According to r2SCAN, BaCaBiBr (R-3m) (-1.5% uniaxial strain along [1-100]) has a hole mass (harmonic mean over directions) of 1.355 m_e, an energy relative to the unstrained cell of 0.891 meV/atom and a uniaxial stress, positive in tension of -0.443 GPa. According to PBEsol, C3La2Mo2 (C2/m) (remark: doubtful: the average over energy may be far from the value at the Fermi level itself, and can even change the other way) has a density of states within about 0.2 eV of the Fermi level of 0.414 states/eV per atom.